DFT results

Formula & Space group & Case & Theory & Result \\
\hline
Y2Cu2Sn & Cmmm & - & r2SCAN meta-GGA & Debye temperature (elastic) 268.9 K \\
MnTiF$_6$ & Fm$\bar{3}$m, cubic & uniaxially strained by -2% along [111] & GGA-PBEsol & maximum local spin moment 4.299 Bohr magnetons; E$_{strained}$ − E$_{unstrained}$ 0.786 meV atom⁻¹; σ$_{uniaxial}$ (tensile > 0) -0.805 GPa \\
Li$_2$MgZnAs$_2$ & P$\bar{4}$m2, tetragonal & - & r2SCAN meta-GGA & formation energy -0.76 eV atom⁻¹ \\
VW & Cmmm, orthorhombic & - & r2SCAN meta-GGA & computed band gap 0.00 eV \\
Sc3As2S & P-3m1 & - & DFT-LDA & density of states within about 0.2 eV of the Fermi energy 0.293 states/eV per atom \\
Hg$_2$SiS$_4$ & I$\bar{4}$, tetragonal & - & r2SCANh & computed band gap 2.14 eV \\
CaLa2YRu & P4/mmm & - & HISS+SOC & computed band gap 0.00 eV \\
YInSe$_2$ & R$\bar{3}$m, rhombohedral & cell parameters taken from ScInSe$_2$ & DFT-LDA & density of states within about 0.2 eV of the Fermi energy 0.089 states/eV per atom \\